Calculated properties

Compound	Symmetry	Functional	Calculated band gap [eV]
Cu2 In1 Sr2	Immm, #71	PBEsol	0.0
Mo5 Ta3	P4mm, #99	LAK	0.0